DFT results

At the r2SCAN level, NiPdZn6 in P4/mmm, tetragonal shows a K0 of 133 GPa.
At the r2SCAN level, LaFe2Al10 in Cmcm, orthorhombic shows a ⟨V_Bader⟩(La) of 21.0 Å³, a ⟨V_Bader⟩(Fe) of 23.7 Å³ and a ⟨V_Bader⟩(Al) of 13.9 Å³.
According to r2SCAN, Fe2CoIr9 in P4/mmm, tetragonal has a Fe 3d electron count per atom (filled states) of 6.5, a band center ε_3d − EF of occupied Fe states of -3.60 eV, a Co 3d electron count per atom (filled states) of 7.6, a band center ε_3d − EF of occupied Co states of -2.91 eV, an Ir 5d electron count per atom (filled states) of 7.9 and a band center ε_5d − EF of occupied Ir states of -3.55 eV.
According to r2SCAN, potassium tetrafluoroargentate(II) in P2_1/c, monoclinic has a ΔEf of -2.31 eV/atom.
According to r2SCAN+rVV10, RbCeMnSe3 in Cmcm, orthorhombic has a K0 of 25 GPa.
At the r2SCAN+U level, CrVF6 in R-3, rhombohedral shows a magnetic polarization J of 0.61 T.
At the r2SCAN level, LaPt3Ga2 in P6/mmm, hexagonal shows a worst-axis ρ0λ of 25.5 ×10⁻¹⁶ Ω m².
According to r2SCAN, Rb3Al2H9 in P6_3/mmc, hexagonal has an ab-plane effective electron mass of 0.49 m_e and an electron effective mass me* along the c direction of 0.75 m_e.
According to r2SCAN, SrMgPt2In in I-4m2, tetragonal has an average volume per atom of 22.3 Å³ per atom.
According to r2SCAN, La2Zn2N3 in C2/m, monoclinic has an ε′(633 nm) of 7.5 and an imaginary relative permittivity (2nk) at 633 nm of 3.0.
According to r2SCAN, LaMn6GaGe5 in Amm2, orthorhombic has a modulus of elasticity in shear of 58.5 GPa, a modulus of elasticity in tension of 139 GPa, a Poisson's ratio σ of 0.19, a mass density of 6.95 g/cm3, a hydrostatic bulk modulus of 69.7 GPa and a Ranganathan–Ostoja-Starzewski anisotropy index of 0.36.
According to r2SCAN, Sc3Mo4 in I4/mmm, tetragonal has a shortest Mo–Mo bond length of 2.64 Å and a dNN(Sc–Mo) of 2.89 Å.